the gas-phase DEA channel AuCl(PF3) + e⁻ → AuCl + PF3⁻ was studied in B2GP-PLYP-D3(BJ)//ωB97X-D3(BJ) (remark: not checked against measurements), where its thermochemical threshold at 0 K equals 2.81 eV.